Simulation summary

## MgO (Fm-3m), B on Mg's site next to a vacancy of O, charge +3, atom: B with 3 O at 1.40 to 1.41 Å and 3 Mg at 2.45 to 2.46 Å, part of the defect
r2SCAN ΔSCF results
remark: such values missed their lab check, which had only other elements
core-level B 1s binding-energy shift (relative to B on Mg's site at charge +1): 0.63 eV
initial-state part of the B 1s shift (relative to B on Mg's site at charge +1): 0.62 eV
final-state (screening) part of the B 1s shift (relative to B on Mg's site at charge +1): 0.01 eV

## w-AlN, B dopant on an Al site complexed with a Ge dopant on an Al site (B_Al–Ge_Al), charge +1, atom: B with 4 N at 1.64 to 1.78 Å, part of the defect
r2SCAN ΔSCF results
remark: such values missed their lab check, which had only other elements
core-level B 1s binding-energy shift (relative to B on Al's site at charge 0): 0.59 eV
initial-state part of the B 1s shift (relative to B on Al's site at charge 0): 0.59 eV
final-state (screening) part of the B 1s shift (relative to B on Al's site at charge 0): 0.00 eV

## wurtzite GaN, B dopant on a Ga site complexed with a Ca dopant on a Ga site (B_Ga–Ca_Ga), charge -1, atom: B with 3 N at 1.46 to 1.56 Å, part of the defect
HSE06 ΔSCF on r2SCAN geometries results
remark: such values missed their lab check, which had only other elements
core-level B 1s binding-energy shift (relative to B on Ga's site at charge 0): -0.67 eV